We ran r2SCAN on a random solid solution of V₀.₀₆₇Be₀.₉₃₃Te [F4̄3m] and found that its mean absolute spin magnetic moment within V atomic spheres is 2.46 Bohr magnetons.
We ran r²SCAN+U on a random solid solution of Ba₂Mn₀.₅Zn₀.₅ReO₆ [Fm3̄m] and found that its mean absolute spin magnetic moment within Mn atomic spheres is 4.15 Bohr magnetons and its mean absolute spin magnetic moment within Re atomic spheres is 0.39 Bohr magnetons.
We ran r2SCAN on a random solid solution of Ba₂LaRu₀.₂₅Bi₀.₇₅O₆ [P1̄] and found that its mean absolute spin magnetic moment within Ru atomic spheres is 1.64 Bohr magnetons.
We ran r²SCAN+U on a random solid solution of Y₀.₆₂₅Lu₀.₃₇₅VO₃ [Pnma] and found that its mean absolute spin magnetic moment within V atomic spheres is 1.52 Bohr magnetons.
We ran r²SCAN+U on a random solid solution of GdSc₀.₂₅Ti₀.₇₅O₃ [Pnma] and found that its mean absolute spin magnetic moment within Gd atomic spheres is 6.83 Bohr magnetons and its mean absolute spin magnetic moment within Ti atomic spheres is 0.66 Bohr magnetons.
When a random alloy of Bi1.75Cr0.25Te3 [R-3m] is calculated with r²SCAN+rVV10, the mean absolute spin magnetic moment within Cr atomic spheres is 3.24 Bohr magnetons.
We ran r2SCAN on a random solid solution of V₀.₀₆₇Be₀.₉₃₃Se [F4̄3m] and found that its mean absolute spin magnetic moment within V atomic spheres is 2.32 Bohr magnetons.
When a random solid solution of Mn₃Ag₀.₅Cu₀.₅N [Pm3̄m] is calculated with r2SCAN, the mean absolute spin magnetic moment within Mn atomic spheres is 3.24 Bohr magnetons and the mean absolute spin magnetic moment within N atomic spheres is 0.06 Bohr magnetons.
We ran r2SCAN on a random alloy of CoFeB [I4/mcm] and found that its mean absolute spin magnetic moment within Fe atomic spheres is 2.49 Bohr magnetons, its mean absolute spin magnetic moment within Co atomic spheres is 1.45 Bohr magnetons and its mean absolute spin magnetic moment within B atomic spheres is 0.12 Bohr magnetons.
When a random solid solution of YAl₀.₇₅Ti₀.₂₅O₃ [Pnma] is calculated with r²SCAN+U, the mean absolute spin magnetic moment within Ti atomic spheres is 0.66 Bohr magnetons.
We ran r2SCAN on a random solid solution of Ca₁.₅Y₀.₅Ru₂O₇ [Fd3̄m] and found that its mean absolute spin magnetic moment within Ru atomic spheres is 1.33 Bohr magnetons and its mean absolute spin magnetic moment within O atomic spheres is 0.06 Bohr magnetons.
We ran r²SCAN+U on a random solid solution of Ir₀.₂₅Mo₀.₇₅O₂ [P4₂/mnm] and found that its mean absolute spin magnetic moment within Ir atomic spheres is 0.31 Bohr magnetons, its mean absolute spin magnetic moment within Mo atomic spheres is 1.18 Bohr magnetons and its mean absolute spin magnetic moment within O atomic spheres is 0.08 Bohr magnetons.